DFT results

r²SCAN+rVV10 gives HCHO adsorbed on a β-Si3N4(0001) surface terminated with 6.0 NH2 nm⁻² and 6.0 NH nm⁻² (coverage 0.67 per nm², reacted: CH4NO (with NH2 from the surface, on Si)) (remark: not checked against measurements; other products may be lower) an energy of reactive adsorption from the gas phase, negative for exothermic adsorption of -1.31 eV.
ωB97M-V//r²SCAN+rVV10 predicts that F2 adsorbed on non-crystalline SiO2 after drying, with strained, exposed Si atoms and 1.4 free OH per square nanometre (coverage 0.69 per nm², reacted: split into 2 × F (on Si), 1 F-F bond opened) (remark: the same calculation in r2SCAN+rVV10 missed its lab check; one small patch, and a learned potential made the glass; the surface is metastable, as it has a lower form; other products may be lower) has an energy of reactive adsorption from the gas phase, negative for exothermic adsorption of -6.11 eV.
ωB97M-V//r²SCAN+rVV10 predicts that SiCl4 adsorbed on bare rutile TiO2(110) (coverage 0.87 per nm², reacted: split into SiCl3 (on O and Ti) and Cl (on Ti), 1 Si-Cl bond opened) (remark: not checked against measurements; depends on the slab's thickness; other products may be lower) has an energy of reactive adsorption from the gas phase, negative for exothermic adsorption of -2.16 eV.
ωB97M-V//r²SCAN+rVV10 gives SiH3(NMe2) adsorbed on fluorinated wurtzite ZnO(10-10), with 11.9 F per nm² (coverage 0.75 per nm², reacted: split into SiC2H8N (on O) and H (on Zn), 1 Si-H bond opened) (remark: not checked against measurements; the surface is metastable, as it has a lower form; other products may be lower) an energy of reactive adsorption from the gas phase, negative for exothermic adsorption of -1.54 eV.
rev-vdW-DF2//r²SCAN+rVV10 gives SiHCl3 on β-Ga2O3(010) with a fluorinated surface of 2.9 terminal and 8.7 bridging F per nm² (coverage 0.73 per nm², reacted: split into SiHFCl2 (with F from the surface, on Ga) and Cl (on Ga), 1 Si-Cl bond opened) (remark: not checked against measurements; the surface is metastable, as it has a lower form; other products may be lower) an energy of reactive adsorption from the gas phase, negative for exothermic adsorption of -1.39 eV.
r²SCAN+rVV10 predicts that Ta(NtBu)(NEt2)3 adsorbed on bare C54-TiSi2(001) (coverage 0.64 per nm², reacted: split into TaC12H29N3 (on Si and Ti) and C4H10N (on Si and Ti), 1 Ta-N bond opened) (remark: not checked against measurements; the thin slab distorts; the surface is metastable, as it has a lower form; other products may be lower) has an energy of reactive adsorption from the gas phase, negative for exothermic adsorption of -3.26 eV.
HSE06-D3//r²SCAN+rVV10 predicts that ZrCl4/hydroxylated m-HfO2(-111), OH density 2.3 nm⁻² terminal and 2.3 nm⁻² bridging (coverage 0.76 per nm², reacted: split into ZrCl3 (on Hf and O) and Cl (on Hf), 1 Zr-Cl bond opened) (remark: not checked against measurements; other products may be lower) has an energy of reactive adsorption from the gas phase, negative for exothermic adsorption of -3.44 eV.
vdW-DF2 predicts that WF6 adsorbate on the clean (110) surface of molybdenum (coverage 0.89 per nm², reacted: split into WF5 (on Mo) and F (on Mo), 1 W-F bond opened) (remark: the same calculation in r2SCAN+rVV10 missed its lab check; other products may be lower) has an energy of reactive adsorption from the gas phase, negative for exothermic adsorption of -2.72 eV.
HSE06-D3//r²SCAN+rVV10 gives XeF2 adsorbed on amorphous Al2O3 with 7.2 OH per nm² (coverage 0.90 per nm², reacted: split into Xe (unbound) and 2 × F (on Al), 2 Xe-F bonds opened) (remark: not checked against measurements; one small patch, and a learned potential made the glass; the surface is metastable, as it has a lower form; other products may be lower) an energy of reactive adsorption from the gas phase, negative for exothermic adsorption of -1.93 eV.
rev-vdW-DF2 predicts that MeSH adsorbed on bare W(110) (coverage 0.88 per nm², reacted: split into CH3S (on W) and H (on W), 1 S-H bond opened) (remark: the same calculation in r2SCAN+rVV10 missed its lab check; other products may be lower) has an energy of reactive adsorption from the gas phase, negative for exothermic adsorption of -3.20 eV.
RPBE predicts that B2H6 on the bare RuAl(110) surface (coverage 1.00 per nm², reacted: split into B2H4 (on Ru) and 2 × H (on Ru), 3 B-H bonds opened) (remark: the same calculation in r2SCAN+rVV10 missed its lab check; other products may be lower) has an energy of reactive adsorption from the gas phase, negative for exothermic adsorption of -2.16 eV.
ωB97M-V//r²SCAN+rVV10 predicts that H2O on the bare AlN(10-10) surface (coverage 1.08 per nm², reacted: split into OH (on Al) and H (on N), 1 O-H bond opened) (remark: not checked against measurements) has an energy of reactive adsorption from the gas phase, negative for exothermic adsorption of -3.13 eV.
r²SCAN+rVV10 predicts that SiMe3(NHSiMe3) adsorbed on bare θ-TaN(0001), ending in Ta (coverage 1.12 per nm², reacted: split into Si2C5H16N (on Ta), CH2 (on Ta) and H (on Ta), 1 Si-C and 1 C-H bonds opened) (remark: this method missed its lab check; the surface is metastable, as it has a lower form; other products may be lower) has an energy of reactive adsorption from the gas phase, negative for exothermic adsorption of -4.94 eV.
RPBE-D3//r²SCAN+rVV10 predicts that SiMe3Cl adsorbed on bare Si(100), with buckled dimers (p(2×2)) (coverage 0.85 per nm², reacted: split into SiC3H9 (on Si) and Cl (on Si), 1 Si-Cl bond opened) (remark: the same calculation in r2SCAN+rVV10 missed its lab check; other products may be lower) has an energy of reactive adsorption from the gas phase, negative for exothermic adsorption of -2.06 eV.
HSE06-D3//r²SCAN+rVV10 predicts that H2O2 on the bare InP(110) surface (coverage 0.68 per nm², reacted: split into O (on P) and OH2 (on In), 1 O-O and 1 O-H bonds opened and 1 O-H bond formed) (remark: the same calculation in r2SCAN+rVV10 missed its lab check; other products may be lower) has an energy of reactive adsorption from the gas phase, negative for exothermic adsorption of -4.11 eV.
r²SCAN+rVV10 predicts that trifluoroacetylacetone (enol) adsorbed on hydroxylated monoclinic ZrO2(-111), with 4.5 bridging OH per nm² (coverage 0.75 per nm², reacted: split into C5H4O2F3 (on Zr) and H (on O), 1 O-H bond opened) (remark: not checked against measurements; other products may be lower) has an energy of reactive adsorption from the gas phase, negative for exothermic adsorption of -1.90 eV.
rev-vdW-DF2//r²SCAN+rVV10 predicts that hexafluoroacetylacetone (enol) adsorbed on Si0.5Ge0.5(100), with OH on each dimer's Si and H on its Ge, on alternate sides of the row (coverage 0.82 per nm², reacted: 1 of its O on 1 Si, 1 of its C on 1 Ge, inserted into a surface bond, and in the surface 1 Ge-Si bond opened) (remark: not checked against measurements; one random arrangement of the alloy; other products may be lower) has an energy of reactive adsorption from the gas phase, negative for exothermic adsorption of -1.12 eV.
rev-vdW-DF2//r²SCAN+rVV10 predicts that EtSH adsorbed on hydroxylated bixbyite In2O3(111), with 3.4 bridging OH per nm² (coverage 0.56 per nm², reacted: split into C2H5S (on In) and H (on O), 1 S-H bond opened) (remark: not checked against measurements; other products may be lower) has an energy of reactive adsorption from the gas phase, negative for exothermic adsorption of -1.16 eV.
vdW-DF2 predicts that B2H6 on the clean TiN(111) surface, Ti-terminated (coverage 1.08 per nm², reacted: split into 2 × BH2 (on Ti) and 2 × H (on Ti), 4 B-H bonds opened) (remark: the same calculation in r2SCAN+rVV10 missed its lab check; may include a change of the slab's magnetic state) has an energy of reactive adsorption from the gas phase, negative for exothermic adsorption of -4.66 eV.
r²SCAN+rVV10 predicts that H2S adsorbed on fluorinated bixbyite Y2O3(111), with 3.1 bridging F per nm² (coverage 0.52 per nm², reacted: split into SH (on Y) and H (on O), 1 S-H bond opened) (remark: not checked against measurements; other products may be lower) has an energy of reactive adsorption from the gas phase, negative for exothermic adsorption of -1.90 eV.
rev-vdW-DF2//r²SCAN+rVV10 gives Ge(100)-(2×1) with one Cl on each dimer atom and adsorbed O3 (coverage 0.78 per nm², reacted: split into 3 × O (on Ge), 2 O-O bonds opened) (remark: not checked against measurements; other products may be lower) an energy of reactive adsorption from the gas phase, negative for exothermic adsorption of -7.98 eV.
vdW-DF2 gives XeF2 on Ir(111) with one fcc-hollow O per four surface Ir atoms in a (2×2) arrangement (coverage 0.98 per nm², reacted: split into Xe (on Ir) and 2 × F (on Ir), 2 Xe-F bonds opened) (remark: not checked against measurements; other products may be lower) an energy of reactive adsorption from the gas phase, negative for exothermic adsorption of -3.89 eV.
vdW-DF2 predicts that SiH2(NHtBu)2 adsorbed on bare Co(0001) (coverage 0.68 per nm², reacted: split into SiC8H21N2 (on Co) and H (on Co), 1 Si-H bond opened) (remark: the same calculation in r2SCAN+rVV10 missed its lab check; other products may be lower) has an energy of reactive adsorption from the gas phase, negative for exothermic adsorption of -1.30 eV.
rev-vdW-DF2 predicts that SiH3Cl adsorbate on the clean (0001) surface of ruthenium (coverage 0.99 per nm², reacted: split into SiCl (on Ru) and 3 × H (on Ru), 3 Si-H bonds opened) (remark: the same calculation in r2SCAN+rVV10 missed its lab check) has an energy of reactive adsorption from the gas phase, negative for exothermic adsorption of -3.76 eV.